Calculated properties

With DD-RSH-CAM, we obtain for a cadmium atom occupying a lanthanum lattice site in A-La2O3 (remark: this charge state isn't settled) a shortest Cd–O bond length, q = +3 of 2.10 Å and a Cd off-site displacement, q = +3 of 0.36 Å.

Calculations on Cd on Al's site in α-Al2O3 (R-3c) with HSE (remark: this charge state isn't settled) yield a shortest Cd–O bond length, q = +1 of 2.03 Å, a Cd off-site displacement, q = +1 of 0.07 Å, a shortest Cd–O bond length, q = -1 of 2.04 Å and a Cd off-site displacement, q = -1 of 0.29 Å.